First-principles data

With r2SCAN meta-GGA, we obtain for Fe2CoPt (I4/mmm) a magnetization M of 2.1 μ_B/atom.

With r2SCAN+U+rVV10 shifted to the HSE06 gap, we obtain for TlCrCl3 (Pnma) a calculated E_onset − E_g of 0.20 eV, an energy at which direct absorption first reaches 10 per micrometre of 4.08 eV, an absorption coefficient at 589 nm from direct transitions of 0.00 per μm and a theoretical maximum power conversion efficiency of a 0.5 μm thick solar cell from direct absorption of 4.2 %.

Calculations on Sr2Ni4InGe3 (P-4m2) with r2SCAN meta-GGA yield a volume-normalised absorption cross-section of a small spherical particle in water over 400–700 nm of 28 μm²/μm³ and a volume-normalised absorption cross-section of a small spherical particle in water over 700–1350 nm of 6.0 μm²/μm³.

With r2SCAN meta-GGA, we obtain for Y2CoRuGa (Imm2) an Y 4d PDOS at E_F (states/eV/Y atom) of 0.56, a Co 3d PDOS at E_F (states/eV/Co atom) of 0.61, a Ru 4d PDOS at E_F (states/eV/Ru atom) of 0.55, a Ga 4s PDOS at E_F (states/eV/Ga atom) of 0.036 and a Ga 4p PDOS at E_F (states/eV/Ga atom) of 0.49.

With r2SCAN meta-GGA, we obtain for Nb2RhSi2 (C2/m) an average interband contribution to Im(ε) in the 800–2500 nm range of 38.

Calculations on platinum with r2SCAN meta-GGA yield a volume-normalised absorption cross-section of a small spherical particle in water over 400–700 nm of 11 μm²/μm³ and a volume-normalised absorption cross-section of a small spherical particle in water over 700–1350 nm of 1.8 μm²/μm³.

Calculations on KPH2Cl8 (P-1) with r2SCAN+rVV10 yield a m_e* at 20° from [10−1] of 2.0 m_e, a m_e* at 23° from [1−10] of 2.6 m_e and a m_e* at 17° from [110] of 12 m_e.

Calculations on YbCrMnP2 (I-4m2) with r2SCAN meta-GGA yield a volume-normalised absorption cross-section of a small spherical particle in water over 400–700 nm of 14 μm²/μm³ and a volume-normalised absorption cross-section of a small spherical particle in water over 700–1350 nm of 5.5 μm²/μm³.